1. α-cristobalite SiO2(101) surface with 4.9 single silanol groups per nm², C atom (bonded to 3 H and C; one of 8 alike) of intact adsorbed Zr(OiPr)4, surface coverage 0.61 nm⁻²: HSE06 ΔSCF on r2SCAN+rVV10 geometries (remark: its lab check passed, but had no case like this; at best metastable, as a reacted form is lower) C 1s BE (vs. E_vac of the adsorbate-free surface, one-point calibration to experiment) 290.02 eV